[r²SCAN] CmPt₂Sn (P6₃/mmc): Cm 6d partial density of states at the Fermi level per eV per Cm atom = 0.46, Cm 5f partial density of states at the Fermi level per eV per Cm atom = 0.075, partial DOS of Pt 5d states at E_F per eV and Pt atom = 0.20, partial DOS of Sn 5s states at E_F per eV and Sn atom = 0.038, partial DOS of Sn 5p states at E_F per eV and Sn atom = 0.54
[r²SCAN] Co₂LaGeP (I4mm): partial DOS of La 5d states at E_F per eV and La atom = 0.57, partial DOS of La 4f states at E_F per eV and La atom = 0.082, partial DOS of Co 3d states at E_F per eV and Co atom = 0.63, partial DOS of Ge 4s states at E_F per eV and Ge atom = 0.031, partial DOS of Ge 4p states at E_F per eV and Ge atom = 0.27, partial DOS of P 3p states at E_F per eV and P atom = 0.15
[r²SCAN] Sn₄Ag₃PtBa₂ (P4̄m2): partial DOS of Ba 5d states at E_F per eV and Ba atom = 0.58, partial DOS of Pt 5d states at E_F per eV and Pt atom = 0.40, partial DOS of Ag 4d states at E_F per eV and Ag atom = 0.076, partial DOS of Sn 5s states at E_F per eV and Sn atom = 0.061, partial DOS of Sn 5p states at E_F per eV and Sn atom = 0.60
[r²SCAN] In₃Ir₂Ca (Cmcm): partial DOS of Ca 3d states at E_F per eV and Ca atom = 0.44, partial DOS of Ir 5d states at E_F per eV and Ir atom = 0.55, partial DOS of In 5s states at E_F per eV and In atom = 0.058, partial DOS of In 5p states at E_F per eV and In atom = 0.40
[r²SCAN] InRh₈Sb₂ (Immm): partial DOS of Rh 4d states at E_F per eV and Rh atom = 0.86, partial DOS of In 5s states at E_F per eV and In atom = 0.080, partial DOS of In 5p states at E_F per eV and In atom = 0.12, partial DOS of Sb 5s states at E_F per eV and Sb atom = 0.030, partial DOS of Sb 5p states at E_F per eV and Sb atom = 0.26
[r²SCAN] Rh6PtCu (C2/m): partial DOS of Rh 4d states at E_F per eV and Rh atom = 1.23, partial DOS of Pt 5d states at E_F per eV and Pt atom = 1.08, partial DOS of Cu 3d states at E_F per eV and Cu atom = 0.45
[r²SCAN] Cu₄Ni₃Y₂ (Fmmm): partial DOS of Y 4d states at E_F per eV and Y atom = 0.77, partial DOS of Ni 3d states at E_F per eV and Ni atom = 0.65, partial DOS of Cu 3d states at E_F per eV and Cu atom = 0.11
[r²SCAN] GaRh₃CaSi (P6̄m2): partial DOS of Ca 3d states at E_F per eV and Ca atom = 0.15, partial DOS of Rh 4d states at E_F per eV and Rh atom = 0.47, partial DOS of Ga 4s states at E_F per eV and Ga atom = 0.052, partial DOS of Ga 4p states at E_F per eV and Ga atom = 0.35, partial DOS of Si 3p states at E_F per eV and Si atom = 0.32
[r²SCAN] Pd₅Se₄ (P2₁/c): partial DOS of Pd 4d states at E_F per eV and Pd atom = 0.33, partial DOS of Se 4p states at E_F per eV and Se atom = 0.36
[r²SCAN] Zn₂Pd₂Sr₃P₄ (P3̄m1): partial DOS of Sr 4d states at E_F per eV and Sr atom = 0.13, partial DOS of Pd 4d states at E_F per eV and Pd atom = 0.38, partial DOS of Zn 3d states at E_F per eV and Zn atom = 0.001, partial DOS of P 3p states at E_F per eV and P atom = 0.28
[r²SCAN+rVV10] Bi₂Ca₆P (P2₁/c): partial DOS of Ca 3d states at E_F per eV and Ca atom = 0.12, partial DOS of Bi 6s states at E_F per eV and Bi atom = 0.006, partial DOS of Bi 6p states at E_F per eV and Bi atom = 0.045, partial DOS of P 3p states at E_F per eV and P atom = 0.018
[r²SCAN] HgCr2Se4 (Fd-3m): partial DOS of Hg 5d states at E_F per eV and Hg atom = 0.001, partial DOS of Cr 3d states at E_F per eV and Cr atom = 0.00, partial DOS of Se 4p states at E_F per eV and Se atom = 0.004
[r²SCAN+rVV10] Zn₂SrSb₂ (P3̄m1): partial DOS of Sr 4d states at E_F per eV and Sr atom = 0.001, partial DOS of Zn 3d states at E_F per eV and Zn atom = 0.001, partial DOS of Sb 5s states at E_F per eV and Sb atom = 0.001, partial DOS of Sb 5p states at E_F per eV and Sb atom = 0.018
[r²SCAN] Pt₂BaSi₂ (C2/c): partial DOS of Ba 5d states at E_F per eV and Ba atom = 0.38, partial DOS of Pt 5d states at E_F per eV and Pt atom = 0.17, partial DOS of Si 3p states at E_F per eV and Si atom = 0.28
[r²SCAN] AuAg₂Mg₃Y₃ (P6̄2m): partial DOS of Y 4d states at E_F per eV and Y atom = 1.46, partial DOS of Ag 4d states at E_F per eV and Ag atom = 0.059, partial DOS of Au 5d states at E_F per eV and Au atom = 0.066
[r²SCAN+rVV10] Ag₂PoSe₃ (C2/c): partial DOS of Ag 4d states at E_F per eV and Ag atom = 0.061, partial DOS of Po 6p states at E_F per eV and Po atom = 0.20, partial DOS of Se 4p states at E_F per eV and Se atom = 0.15